DFT results

With DFT (r2SCAN), we obtain for silicon dangling bond with two Si neighbors and one O neighbor, near the interface between Si(001) and HfSiO<sub>4</sub> (0.6 Å into the Si from interface 2, the lower (001) face of Si against HfSiO4, total charge +1, reaction: Si-H + H on an anion → bare Si + H2) (remark: one path at one site in one model; the reactants have a lower arrangement; the same calculation in HSE06 missed its lab check) an initial-state energy E<sub>IS</sub> referenced to an isolated neutral DB, H<sub>2</sub>(g) and a hole at the silicon valence band edge of -0.53 eV.